Crystal, System, Functional, Remark, Result
initially clean Cu(100) after adsorption of 15.8 N atoms per nm², 1.01 nm² cell, r2SCAN+rVV10, "a rebuilt layer, which a real surface needn't reach; from a provisional projection", "⟨ICOHP⟩ of intact Cu–Cu back bonds, before modification, surface Cu sites taking up 2 added N -0.91 eV; mean ICOHP of remaining copper–copper back bonds after the modification at surface Cu attached to 2 added N -0.50 eV"
gas-phase reaction ScCl2(OMe) → ScCl2 + OMe, -, CCSD(T)//PBE0-D3(BJ), not checked against measurements, bond dissociation enthalpy at 298 K 502.9 kJ mol⁻¹